DFT results

Calculations on C6N6O3 [P2_1, no. 4] (+2.25% biaxial strain in the (001) plane) with r²SCAN+rVV10 yield an average volume per atom of 12.8 Å³ per atom.
With DFT (r2SCAN), we obtain for AlB4N5 [I-4, no. 82] (-3% uniaxial strain along [001]) an average volume per atom of 6.6 Å³ per atom.
Calculations on Hf3Te2Se [R32, no. 155] with optPBE-vdW yield a bulk modulus B of 105 GPa.
When TaC (phase not stated) is measured, the formation enthalpy is -144.1 kJ/mol (single crystal, 298.15 K, extrapolated to x = 1 from TaC_x data, oxygen bomb calorimetry). Calculations on TaC [F-43m] with WC yield a formation enthalpy of -0.08 eV atom⁻¹.
With DFT (PBEsol), we obtain for BaAuAg [C2/m, no. 12] (on the lattice of SrAuAg) a DOS near E_F (about ±0.2 eV) of 0.329 states/eV per atom.
With Stillinger-Weber (force field), we obtain for Cd2Zn5S5Se2 [R3m, no. 160] an elastic stiffness coefficient c44 of 32.86 GPa, a Poisson's ratio ν_H in the Hill approximation of 0.300, a polycrystalline P-wave velocity of 5.195 km/s, a transverse wave speed c_T in a polycrystalline solid of 2.774 km/s and a Θ_D (elastic) of 329.1 K.
With DFT (PBEsol), we obtain for MgHg5S2Te4 [P3m1, no. 156] a calculated energy band gap of 0.00 eV.
With DFT (r2SCAN), we obtain for SrCd2Bi2 [P-3m1] a calculated energy band gap of 0.00 eV.